We ran r²SCAN on B_Ga substitutional defect at a 90° Shockley partial with Ga core in GaAs [F-43m, cubic] (Burgers vector 1/6⟨112⟩, line along ⟨110⟩, glide plane (111), core structure: glide set, with the double-period reconstruction, one defect per 16.0 Å of line) (remark: this method missed its lab check in Si) and found that its defect–dislocation interaction energy at defect charge q = 0, with attraction counted as positive is 0.46 eV.

We ran dielectric-dependent r2SCAN hybrid on r2SCAN geometries on Mg on Si's site at the Si core of the 30° Shockley partial in SiC [F-43m] (Burgers vector 1/6⟨112⟩, line along ⟨110⟩, glide plane (111), core structure: glide set, with its core atoms paired along the line, one defect per 12.3 Å of line) (remark: the same calculation in r2SCAN missed its lab check in Si) and found that its segregation energy from the bulk (charge state -1) to the dislocation core (charge state 0), Fermi level at mid-gap, sign chosen so that positive means attraction is 2.51 eV.

We ran HSE06 on r2SCAN geometries on Si-site Se impurity at the 90-degree Shockley partial dislocation in Si [Fd-3m, cubic] (Burgers vector 1/6⟨112⟩, line along ⟨110⟩, glide plane (111), core structure: glide set, with the single-period reconstruction, one defect per 15.4 Å of line) (remark: the same calculation in r2SCAN missed its lab check; the clean core has a lower form, which was corrected for) and found that its segregation energy from the bulk (charge state +1) to the dislocation core (charge state 0), Fermi level at mid-gap, sign chosen so that positive means attraction is 1.24 eV, its defect–dislocation interaction energy at defect charge q = +1, with attraction counted as positive is 1.10 eV and its defect–dislocation interaction energy at defect charge q = 0, with attraction counted as positive is 1.59 eV.